Computed values

[r2SCAN meta-GGA] EuB2O3F2 (P31m), gap: HSE06, wavelength: 589, thickness: 500: calculated Kane energy of the transition across the least direct gap = 0.00 eV
[r2SCAN meta-GGA] Ca3As4 (calcium arsenide) (Fdd2), gap: G0W0, wavelength: 589, thickness: 500: calculated Kane energy of the transition across the least direct gap = 1.15 eV
[r2SCAN meta-GGA] Cs2Hg3Te4 (cesium mercury telluride) (Pbcn), gap: HSE06, wavelength: 589, thickness: 500: calculated Kane energy of the transition across the least direct gap = 4.08 eV
[r2SCAN meta-GGA] Rb2Al2H3 (rubidium aluminum hydride) (C2/m), gap: HSE06, wavelength: 589, thickness: 500: calculated Kane energy of the transition across the least direct gap = 1.88 eV
[r2SCAN meta-GGA] LuYO3 (lutetium yttrium oxide) (Cm), gap: HSE06, wavelength: 589, thickness: 500: calculated Kane energy of the transition across the least direct gap = 0.01 eV
[r²SCAN+rVV10] Eu2H3S3Cl (Pm), gap: HSE06, wavelength: 589, thickness: 500: calculated Kane energy of the transition across the least direct gap = 0.05 eV
[r²SCAN+rVV10] CsTl4BrF4 (Cmmm), gap: HSE06, wavelength: 589, thickness: 500: calculated Kane energy of the transition across the least direct gap = 0.81 eV
[DFT (PBE)] monoclinic Dy2O3 (C2/m), gap: HSE06, wavelength: 589, thickness: 500 (remark: 4f levels left out): calculated Kane energy of the transition across the least direct gap = 0.02 eV
[r2SCAN meta-GGA] In2Se3 (indium selenide) (Cc), gap: G0W0, wavelength: 589, thickness: 500: calculated Kane energy of the transition across the least direct gap = 1.89 eV
[r2SCAN meta-GGA] ZnNH (Cc), gap: G0W0, wavelength: 589, thickness: 500: calculated Kane energy of the transition across the least direct gap = 1.79 eV
[r²SCAN+rVV10] Pd3SeS3Cl2 (Cm), gap: HSE06, wavelength: 2000, thickness: 500: calculated Kane energy of the transition across the least direct gap = 0.00 eV
[r2SCAN meta-GGA] K2Ga2GeAs4 (Ibam), gap: HSE06, wavelength: 808, thickness: 500: calculated Kane energy of the transition across the least direct gap = 0.00 eV
[r2SCAN meta-GGA] Cs3PO3S (P21/m), gap: HSE06, wavelength: 589, thickness: 500: calculated Kane energy of the transition across the least direct gap = 0.54 eV
[DFT (PBE)] Cs2AgP (cesium silver phosphide) (Cmcm), gap: HSE06, wavelength: 589, thickness: 500: calculated Kane energy of the transition across the least direct gap = 0.33 eV
[r²SCAN+rVV10] As2O3 (Fdd2), gap: HSE06, wavelength: 589, thickness: 500: calculated Kane energy of the transition across the least direct gap = 2.02 eV
[r²SCAN+rVV10] NaIn4Br5 (sodium indium bromide) (Immm), gap: HSE06, wavelength: 589, thickness: 500: calculated Kane energy of the transition across the least direct gap = 2.33 eV